Calculated properties

Task: estimate the G0W0 from r²SCAN + r²SCAN relaxation energies result for Mo on Si's site in Si2CN4 in Aea2 (remark: less sure for a partly filled d or f shell; the host's gap may be too narrow; not converged with the cell's size; not checked against measurements).
Answer: charge-state transition level (2+/+) referenced to the VBM 1.32 eV